DD-PBE0 on HSE06 geometries gives Sb on Si's site next to interstitial C in diamond cubic Si [Fd-3m] (charge 0, spin 1/2, about Cs symmetry, nucleus: Si with 4 Si at 2.34 to 2.36 Å, 5.69 Å from the atom with the most spin, mean of 2 alike) a net spin on the atom (in its Voronoi cell) of 0.011 electrons.